Calculated properties

r2SCAN+rVV10 gives non-crystalline Si0.133C0.867:H (17 at.% H, mass density 2.152 g cm⁻³) (remark: a learned potential made the glass) a Young modulus of 178 GPa, a mean coordination number of 3.33, an average bond distance of 1.593 angstrom, a ΔE_form of 0.384 eV/atom and a pressure of 1.6 GPa. r2SCAN+D3 gives non-crystalline germanium-arsenic-tellurium-selenium (18 at.% Ge, 31 at.% As, 41.8 at.% Te and 9.2 at.% Se) (remark: a learned potential made the glass) an energy of formation per atom of 0.0490 eV/atom. r²SCAN gives non-crystalline B-Zn-Al-Zr-O (cation ratio B:Zn:Al:Zr = 38:29:24:9) (remark: a learned potential made the glass) a static dielectric constant ε0 of 9.28. r2SCAN+rVV10 gives non-crystalline Si-B-Al-O (cation ratio Si:B:Al = 50:33:17) (remark: a learned potential made the glass) a density ρ of 2.201 g/cc, a Young modulus of 53.6 GPa, a mean cation coordination number of 3.67, an average bond distance of 1.574 angstrom and a ΔE_form of -2.85 eV/atom. r²SCAN predicts that amorphous Ni65Zn35 (remark: a learned potential made the glass) has a density ρ of 8.704 g/cc, a mean coordination number of 12.2, an average bond distance of 2.521 angstrom and a ΔE_form of -0.0207 eV/atom. r2SCAN+rVV10 gives non-crystalline germanium-antimony-sulfur (24 at.% Ge, 37 at.% Sb and 39 at.% S) (remark: a learned potential made the glass) a density ρ of 4.507 g/cc, a Young modulus of 29.2 GPa, a mean coordination number of 2.91, an average bond distance of 2.540 angstrom and a ΔE_form of -0.0857 eV/atom. r²SCAN predicts that non-crystalline silicon-antimony-tellurium-sulfur (8 at.% Si, 22 at.% Sb, 63 at.% Te and 7 at.% S) (remark: a learned potential made the glass) has a static dielectric constant ε0 of 30.3. r²SCAN predicts that non-crystalline antimony-selenium (54 at.% Sb and 46 at.% Se) (remark: a learned potential made the glass) has a static dielectric constant ε0 of 34.8.